Experimentally, NiFeVO4 (spinel, Fd-3m) has a saturation moment per atom of 0.1 μB (0 K).
Q: What does HSE06 hybrid DFT give for NiFeVO4 [#74]?
A: The maximum local moment m_max is 3.78 μB and the magnetization is 0.16 T.

Q: What does r2SCAN meta-GGA give for GdB2C [#141]?
A: The maximum local moment m_max is 6.90 μB, the magnetization is 0.00 T, the abs(P(EF)) is 0.0 % and the energy gain of the FM state over the most stable alternative spin configuration is -30 meV per magnetic atom.

Q: What does r²SCAN+rVV10 give for TmCrTeO6 [P-31c] (remark: 4f moments left out)?
A: The maximum local moment m_max is 2.39 μB, the magnetization is 0.00 T and the energy gain of the FM state over the most stable alternative spin configuration is -9 meV per magnetic atom.

Task: estimate the r2SCAN meta-GGA result for Sr4Co2Fe2O11 [#71].
Answer: maximum local moment m_max 3.31 μB, magnetization 0.00 T, abs(P(EF)) 0.0 % and energy gain of the FM state over the most stable alternative spin configuration -137 meV per magnetic atom